1. amorphous oxide of In and Ga in the atomic ratio 2:1, O atom (bonded to 2 In and 2 Ga; to 1 In and 2 Ga without the defect; 2.55 Å from the defect) at an O vacancy holding two H (charge 0; as two H on metals; the missing O was bonded to 2 In and 2 Ga; nearest metals Ga at 2.0 Å, Ga at 2.0 Å, In at 2.6 Å, In at 2.6 Å and Ga at 3.5 Å): HSE06 on r2SCAN geometries (remark: such values missed their lab check; a learned potential made the glass) electric quadrupole coupling constant C_Q of the O-17 nucleus 2.28 MHz
2. amorphous Ga-Zn oxide (Ga:Zn = 1:1), O atom (bonded to 1 Ga and 2 Zn; 3.45 Å from the defect) at interstitial H (charge +1; as a hydroxyl; nearest metals Ga at 2.4 Å, Zn at 2.6 Å, Ga at 3.2 Å, Zn at 3.4 Å and Zn at 3.6 Å): HSE06 on r2SCAN geometries (remark: such values missed their lab check; a learned potential made the glass; includes a lasting rearrangement of the glass) electric quadrupole coupling constant C_Q of the O-17 nucleus 4.40 MHz
3. amorphous oxide of In and Ga in the atomic ratio 1:5, O atom (bonded to 3 Ga at 1.82 to 1.96 Å), melt-quench model no. 3, without defects: r2SCAN meta-GGA (remark: such values missed their lab check; a learned potential made the glass) electric quadrupole coupling constant C_Q of the O-17 nucleus 4.99 MHz, electric field gradient asymmetry parameter 0.58